H:Si(111) surface, reaction GeH3SiH3(g) + H* → GeH3* + SiH4(g) (exchange with a surface group; the molecule's Ge atom gives one of its own H atoms to the leaving group, and takes the surface's) at a surface Si atom, periodic cell with a 1.15 nm² cross section by HSE06-D3(BJ)//r2SCAN+rVV10 with a ωB97M-V cluster correction (remark: not checked against measurements) → adsorption energy before reaction (negative if bound) -0.31 eV, reaction energy (from the separated reactants to the separated products) -0.40 eV, reaction energy (from the separated reactants to the adsorbed products, before desorption) -0.61 eV, desorption energy of the gaseous product 0.22 eV
α-cristobalite SiO2(101) with 4.9 F atoms per nm², ligand transfer F* + CCl4 → Cl* + CFCl3, which hands Cl to a top Si atom (originally bonded to 3 O and 1 F), lateral cell area of 1.63 nm² by r2SCAN+rVV10 (remark: not checked against measurements) → adsorption energy before reaction (negative if bound) -0.37 eV, reaction energy (from the separated reactants to the separated products) 0.28 eV, reaction energy (from the separated reactants to the adsorbed products, before desorption) -0.08 eV, desorption energy of the gaseous product 0.36 eV